Crystal & System & Method & Remark & Result \\
\hline
MoF6 + Si2H6 → MoHF5 + SiH3SiH2F (gas-phase ligand exchange) & - & ωB97M-V//ωB97X-D3(BJ) & not checked against measurements & activation enthalpy at 298 K (from separated reactants, singlet path) 88.0 kJ/mol \\
a-Al2O3 between tungsten (110) contacts & O atom (bonded to 2 Al at 1.81 Å and 1 W at 2.12 Å; 2.1 Å into the amorphous Al2O3 from the electrode's outer plane) in a stack & PBEsol ΔSCF on r²SCAN geometries & atoms' shifts narrowly missed their lab check; one small model of the interface; the stack has a lower, rebuilt form; the oxide's binding energies are probably too high & core-level O 1s binding energy (from the Fermi level, calibrated to one measured line) 530.64 eV \\
gaseous CrO2H2 & name: dihydridodioxochromium & CCSD(T)//ωB97X-D3(BJ) & not checked against measurements & vertical electron affinity 2.37 eV; adiabatic electron affinity 3.04 eV \\
NH2 on Mo(321) & - & rev-vdW-DF2 & - & shortest bond from adsorbate N to surface Mo 2.15 Å; longest N-H bond length within the adsorbate 1.03 Å \\